DFT results

According to rev-vdW-DF2, Mo1 Te4 V1 [P-6m2] has a density of states within about 0.2 eV of the Fermi energy of 0.301 states/eV per atom, a spin polarization P close to the Fermi level of -25.00 % and a highest spin magnetic moment among all atomic sites of 0.858 μ_B.
According to r2SCAN, Ge1 Hf1 Si1 V1 [Pmm2] (+2.4% biaxial strain parallel to (001)) has a density of states within about 0.2 eV of the Fermi energy of 0.452 states/eV per atom.
At the r2SCAN level, TiSi [Cmmm] (-2.4% uniaxial strain along [001], other dimensions held) shows a density of states within about 0.2 eV of the Fermi energy of 0.545 states/eV per atom.
According to r2SCAN, Al1 As2 Br2 V1 [I-4m2] (remark: doubtful) has a density of states within about 0.2 eV of the Fermi energy of 0.934 states/eV per atom.
At the WC level, W (tungsten) [Im-3m] shows a density of states within about 0.2 eV of the Fermi energy of 0.459 states/eV per atom and an average band velocity magnitude at EF of 8.324 10⁵ m/s.
At the r2SCAN level, Ni3 Pd1 Si4 [Pm] (uniaxially strained by +2.4% along [001]) shows a density of states within about 0.2 eV of the Fermi energy of 0.283 states/eV per atom, a ΔE vs. the undeformed cell of 3.926 meV per atom and an applied uniaxial stress (σ > 0 for tension) of 4.006 GPa.
According to r2SCAN+SOC, LuPdIn [P-62m] (-1% biaxial strain in the (0001) plane) has a density of states within about 0.2 eV of the Fermi energy of 0.579 states/eV per atom.
According to PBE, Ag1 Ge1 Zr1 [I4/mmm] (uniaxially strained by +1% along [110]) has a density of states within about 0.2 eV of the Fermi energy of 0.287 states/eV per atom.
At the LDA level, Cu2 F1 P1 [R-3m] shows a density of states within about 0.2 eV of the Fermi energy of 0.327 states/eV per atom and an average band velocity magnitude at EF of 5.810 10⁵ m/s.
At the PW91 level, zirconium carbosulfide MAX phase (-1.2% biaxial strain parallel to (11-20)) shows a density of states within about 0.2 eV of the Fermi energy of 0.204 states/eV per atom.
At the PBE level, Al2NP [P-4m2] (+0.8% biaxial strain in the (110) plane) (remark: doubtful) shows a density of states within about 0.2 eV of the Fermi energy of 0.084 states/eV per atom.
At the PW91 level, cubic Laves phase MgCu2 (at 15 gigapascals) shows a density of states within about 0.2 eV of the Fermi energy of 0.407 states/eV per atom.